DFT results

| compound | space group | case | functional | remark | result |
|---|---|---|---|---|---|
| polar o-HfO₂ co-doped on the cation sublattice with Y (6.25%) and P (6.25%) | - | cell relaxed to zero stress, single Hf₂₈Y₂P₂O₆₄ SQS, lowest-energy polarization inversion path found with no imposed uniformity, 32 f.u. | r2SCAN | not checked against measurements; the path passes a structure below both polar states | switching barrier 19.8 meV per formula unit |
| galena (PbS) | Fm-3m | interstitial Ag, in the growth that favours it most, with chemical potentials relative to the elements of 0 eV for Ag | r2SCAN+rVV10 with HSE06 band edges + a hydrogenic model with r2SCAN's band mass | a lower state may be missing; not checked against measurements | formation energy with Fermi level at valence band top (charge 0) 1.77 eV |
| GeS₂ glass | - | reaction Ge-S + HBr → Ge-Br + H-S of one molecule with one Ge-S bond, one scissile bond of 2.21 Å selected for a low-lying transition state, with 4 S around the target Ge and 2 Ge around the leaving S, whose other bond is at 99° to it | r2SCAN+rVV10 | barely checked against measurements; a learned potential made the glass; probably about 0.2 eV too low, to judge by coupled cluster on molecules; the attacked bond doesn't fully break | transition-state energy (relative to the free gas and the empty glass) 0.01 eV; activation barrier (from the molecule's lowest state beside the bond) 0.46 eV |
| reaction CHCHCC* → C₂H₂* + C2* on Si/Ti-terminated C54-TiSi₂(131) (axes a < b < c) | - | - | rev-vdW-DF2 | - | C-C distance in the transition state (breaking bond) 2.10 Å; magnitude of the transition state's imaginary frequency (rigid slab) 289 cm-1; net Bader charge on the adsorbate in the transition state -3.17 e; zero-point correction to the forward barrier -0.14 eV |
| Si(100)-(2×1):H with one H bonded to each Si of every dimer | - | band of the bend of CH bonded to two C and Ru (mixed with the C-C stretch of CH bonded to two C and Ru; wag of CH2 bonded to two C; the highest in wavenumber of 5 such; one mode per cell) at the reacting site after the step Si-H* + Ru(EtCp)(dmpd) → Si-Ru(EtCp)* + Hdmpd (dmpd = 2,4-dimethylpentadienyl), supercell cross-section 1.2 nm² | r2SCAN+rVV10 | not checked against measurements; the product may have lower forms | infrared intensity (per cell, field normal to the surface) 5.3 km/mol |
| MoF6 adsorbed on bare GaN(10-10) | - | coverage 1.01 per nm², intact | HSE06-D3//r2SCAN+rVV10 | not checked against measurements | adsorption energy (negative if bound) -2.81 eV |
| MgZnO2 | Pmc21 | Co on Zn's site, an ordered alloy | DD-RSH-CAM | less sure for a partly filled d or f shell; the host's gap may be too wide; this method missed its lab check | transition level above valence band (+1/0) 2.76 eV; transition level below conduction band (+1/0) 2.98 eV |
| amorphous Ga-Zn mixed oxide with a molar Ga-to-Zn ratio of 1:1 | - | Zn atom (bonded to 4 O; to 5 O without the defect; 2.87 Å from the defect) at interstitial H (charge +1; as a hydroxyl; nearest metals Ga at 2.4 Å, Zn at 2.6 Å, Ga at 2.7 Å, Zn at 2.9 Å and Ga at 3.1 Å) | LAK on r2SCAN geometries | such values missed their lab check; a learned potential made the glass; the sign means little, as η is near 1 | quadrupole coupling C_Q of ⁶⁷Zn -23.1 MHz |
| GaAl₇N₈ | Cm | Ar interstitial defect, atomically ordered alloy | r2SCAN | - | Bader charge of the Ar atom (defect charge +4) -0.12 e; Bader charge of the Ar atom (defect charge +2) -0.15 e; Bader charge of the Ar atom (defect charge +1) -0.12 e; Bader charge of the Ar atom (defect charge 0) -0.19 e |
| In₂O₃ in the amorphous phase | - | In atom (bonded to 5 O; to 6 O without the defect; 2.66 Å from the defect) at an O vacancy holding one H (charge +1; as H on metal; the missing O was bonded to 4 In; nearest metals In at 1.9 Å, In at 2.2 Å, In at 2.2 Å, In at 2.7 Å and In at 3.4 Å) | r2SCAN | not checked against measurements; a learned potential made the glass; without the cell's charged background, about 0.2 eV higher per unit of positive charge; with the core hole its sign may differ | initial-state In 1s binding-energy shift (relative to its element's mean in the defect-free film) 0.26 eV; initial-state In 1s binding-energy shift (relative to the same atom without the defect) 0.03 eV |
| alpha-Al2O3 | R-3c | Hf on Al's site next to La on Al's site, charge +2, spin 1/2, about C1 symmetry, nucleus: O with 4 Al at 1.88 to 2.23 Å and 1 O at 2.08 Å, with the most spin | HSE06 | - | principal ¹⁷O hyperfine value (smallest in size) 26.9 MHz; principal ¹⁷O hyperfine value (middle in size) 27.1 MHz; principal ¹⁷O hyperfine value (largest in size) -232 MHz; core-polarization part of the isotropic ¹⁷O hyperfine coupling 72.8 MHz |
| diffusion of the interstitial H in bulk RhAl | - | - | r2SCAN | this method missed its lab check | migration barrier 0.34 eV |